Simulation summary

[RPBE] ordered Mg0.4Hg0.2Zn0.4Te(11-20) [R3m, no. 160], thickness t = 9.1 Å (remark: doubtful: it includes the strain energy of another functional's geometry): surface energy σ = 0.2 J/m2
[GGA-PBE] alpha-quartz germania(0001) [P3221, no. 154], thickness t = 5.7 Å: electron affinity χ = 6.0 eV
[DFT-LDA] Ti2CO2 [I-4m2], (100) surface, 9.8 Å film (remark: doubtful: the gap is so narrow that the bands may be crossed or inverted): calculated minimum vertical band gap = 0.151 eV
[GGA-PBE] ordered AlP0.75As0.25 [R3m, no. 160]: lowest Γ-point phonon frequency excluding acoustic modes (imaginary reported as negative) = 70.21 cm-1